{"compound": "Fe3Co4Al", "space_group": "P4/mmm, tetragonal", "method": "r²SCAN", "net moment [μB/atom]": 1.9}
{"compound": "Sc3InS6", "space_group": "C2/c, monoclinic", "system": "temperature: 300", "method": "Boltzmann equation in r2SCAN", "mean lattice thermal conductivity at 300 K by the Boltzmann equation in r2SCAN [W/(m K)]": 2.23, "lattice thermal conductivity in its worst direction at 300 K by the Boltzmann equation in r2SCAN [W/(m K)]": 1.97, "ratio of the best direction's lattice thermal conductivity to the worst's at 300 K by the Boltzmann equation in r2SCAN": 1.25, "mean width of the phonons, as a share of their frequency, at 300 K by the Boltzmann equation in r2SCAN [%]": 2.53, "share of the lattice thermal conductivity that is tunnelling between modes at 300 K by the Boltzmann equation in r2SCAN [%]": 15.37}
{"compound": "Ga2GeSe", "space_group": "I-42d, tetragonal", "method": "Boltzmann equation in r2SCAN", "share of the lattice thermal conductivity that is tunnelling between modes at 300 K by the Boltzmann equation in r2SCAN [%]": 1.89, "ratio of the best direction's lattice thermal conductivity to the worst's at 300 K by the Boltzmann equation in r2SCAN": 1.03, "lattice thermal conductivity in its worst direction at 300 K by the Boltzmann equation in r2SCAN [W/(m K)]": 9.62, "mean width of the phonons, as a share of their frequency, in r2SCAN at 300 K [%]": 1.2, "mean lattice thermal conductivity in r2SCAN at 300 K [W/(m K)]": 9.82}
{"compound": "Cu2ZnSnTeSe3", "space_group": "Cm, monoclinic", "method": "r²SCAN", "density [g/cm³]": 5.74, "energy above competing phases [meV/atom]": 28, "cohesive energy [eV/atom]": 3.21}
{"compound": "Ru5Ir", "space_group": "P-62m", "method": "r2SCAN+rVV10", "net moment [μB/atom]": 0.0}
{"compound": "Y3Ni6Al2", "space_group": "Im-3m", "method": "r²SCAN", "bulk modulus [GPa]": 110}
{"compound": "Ag2HgGeTe3S", "space_group": "Cm", "method": "r²SCAN", "electron-phonon coupling λ with 0.1 holes per atom in r2SCAN": 0.52, "logarithmic mean energy of the phonons that couple with 0.1 holes per atom in r2SCAN [meV]": 4.1, "superconducting temperature by anisotropic theory with 0.1 holes per atom in r2SCAN [K]": 0.6, "superconducting temperature with 0.1 holes per atom in r2SCAN [K]": 0.5}
{"compound": "La2Te", "space_group": "I4/mmm, tetragonal", "method": "r2SCAN, for the best-conducting or the mean polarisation", "remark": "above a zero of ε1 at 2.90 eV that is too damped to count", "energy of the lowest plasmon for the best-conducting or the mean polarisation [eV]": 11.66}